{"formula": "AsMgNa", "sg": "P63/mmc, No. 194", "xc": "PBE", "B0 [GPa]": 27}
{"formula": "Te2W", "case": "free-standing 2D crystal", "xc": "RPBE", "computed band-gap energy [eV]": 1.0}
{"formula": "GeSi5", "sg": "I-4m2, No. 119", "case": "biaxially strained by -1.5% in the (001) plane", "xc": "HSE06@PBE", "computed band-gap energy [eV]": 1.0}
{"formula": "Ag3Ir2LiO6", "sg": "C2/m, No. 12", "case": "-3% uniaxial deformation along [010]", "xc": "r2SCAN", "net magnetic moment μ [μ_B/atom]": 0.2}
{"formula": "CsHf2LuO6", "sg": "Pmm2, No. 25", "xc": "HSE06@PBE", "computed band-gap energy [eV]": 5.7}
{"formula": "Ag2ClCuS3Te", "sg": "Cm, No. 8", "xc": "PBEsol0", "computed minimum vertical band gap [eV]": 2.501}
{"formula": "CdZn2SeTe2", "sg": "P3m1", "xc": "r2SCAN", "V/N [A^3/atom]": 29}
{"formula": "N5Nb4V", "sg": "I4/mmm, No. 139", "xc": "PBEsol", "V/N [A^3/atom]": 10}
{"formula": "Pd2Si", "sg": "Pnma, No. 62", "xc": "PBEsol", "density ρ [g/cm3]": 9.547, "mean NN distance [Å]": 2.384, "lattice parameter a [Å]": 6.228, "unit-cell parameter b [Å]": 3.692, "lattice constant c [Å]": 7.289, "average nearest-neighbor distance at the 13-coordinate Pd site [Å]": 2.806, "experiment": "Pd2Si (hexagonal, large cell, P-62m): density = 9.46 g/cm³"}
{"formula": "Sr2ZrO4", "sg": "I4/mmm", "case": "on the lattice of Sr2VO4", "xc": "HSE06", "computed minimum vertical band gap [eV]": 5.335}
{"formula": "Se3TeW2", "sg": "P3m1, No. 156", "case": "P3m1 configuration, 6% heteroatomic pairs", "xc": "PET-MAD-S 1.6+D3(BJ) (machine-learned potential)", "V/N [A^3/atom]": 22}
{"formula": "Al2MoW", "sg": "C2/m, No. 12", "case": "biaxially strained by -2% in the (001) plane", "xc": "rev-vdW-DF2", "computed band-gap energy [eV]": 0.0}